DFT results

## trigonal Sn3Pt2S8Se2 (space group P3m1, trigonal), P_S center (site 5 of 8), 1/24 substitution
DFT (r2SCAN) results
remark: doubtful: it includes the strain energy of another functional's geometry
ΔE_sub: 0.9 eV

## A15 Ta3Au, Ir_Au center, 1/8 substitution
r2SCAN+SOC results
ΔE_sub: -1.8 eV

## PtV2Te6 (space group C2/m)
HLE17 results
mean density of states in a window of roughly ±0.2 eV centred on EF: 0.496 states/eV per atom
spin polarisation in the vicinity of the Fermi level: 19.41 %
maximum spin magnetic moment on a single atom: 2.332 μ_B

## monoclinic Mn3FeCoPd2Ni (space group C2/m, monoclinic)
DFT (PBEsol) results
crystal density: 8.832 g/cc
mean distance to the closest neighbouring atom: 2.554 Å
a-axis length: 6.005 Å
lattice parameter b: 8.322 Å
cell length c: 5.108 Å
∠(a, c) of the conventional cell: 125.7 deg

## InGaAlN3 (space group Cc), Zn substituting for In, 1 in 6
r2SCAN+D4 results
ΔE_sub: 1.7 eV

## trigonal Fe7GaAl4 (space group P-3m1, trigonal)
hybrid DFT (HSE06) results
mean density of states in a window of roughly ±0.4 eV centred on EF: 0.309 states/eV per atom
spin polarisation in the vicinity of the Fermi level: -40.49 %
maximum spin magnetic moment on a single atom: 2.879 μ_B

## tetragonal ordered NaGa0.5Al0.5O2 (space group I-4, tetragonal)
MACE-MPA-0 (machine-learned potential) results
GH: 35.73 GPa
isotropic Young's modulus in the Voigt–Reuss–Hill (VRH) scheme: 92.24 GPa
elastic modulus C11: 139.6 GPa
elastic modulus C12: 41.71 GPa
elastic modulus C13: 63.37 GPa
elastic modulus C33: 72.93 GPa

## hexagonal Hf4AuGeN2(11-20) surface (space group P-6m2, hexagonal), 6.4 Å thick film
MACE-MPA-0 (machine-learned potential) results
surface energy: 1.5 J/m2

## rhombohedral FeCo3N (space group R-3m, rhombohedral)
DFT (r2SCAN) results
a-axis length: 5.261 Å
cell length c: 6.446 Å
crystal density: 7.953 g/cc
mean distance to the closest neighbouring atom: 2.014 Å
average bond length from Fe to its 12 closest atoms: 2.631 Å

## Ni2InSn2 (space group Pmmn), (100) surface, 6.6 Å film
r2SCAN+rVV10 results
calculated Eg: 0.0 eV

## monoclinic ordered Cd0.5Hg0.5Se0.25Te0.75 (space group Pm, monoclinic)
MS0 results
calculated E_LUMO − E_HOMO: 0.000 eV

## cubic Pd7Au (space group Fm-3m, cubic), Zn_Pd center (next to 2 Au and 10 Pd), 1/28 substitution
DFT (LDA) results
mean density of states in a window of roughly ±0.4 eV centred on EF: 1.470 states/eV per atom

## orthorhombic Fe5CoPt4(110) surface (space group Pmmm, orthorhombic), 8.6 Å thick film
DFT (PBEsol) results
magnetization M: 1.8 μB per atom

## Pd3Bi (space group Pmma), neutral Pd vacancy (site 2 of 4), 32-atom cell
DFT (PBEsol) results
mean density of states in a window of roughly ±0.4 eV centred on EF: 0.519 states/eV per atom

## tetragonal WRu2(001) surface (space group I41/amd, tetragonal), 17.6 Å thick film
PBEsol+DMFT results
maximum long-time d-shell magnetic moment in the paramagnetic phase: 0.122 μ_B
highest instantaneous on-site magnetic moment of the d electrons: 1.566 μ_B
m*/m_band: 1.144

## monoclinic Ag6Al(001) surface (space group C2/m, monoclinic), 6.3 Å thick film
hybrid DFT (HSE06) results
remark: doubtful: it includes the strain energy of another functional's geometry
surface energy: 1.0 J/m2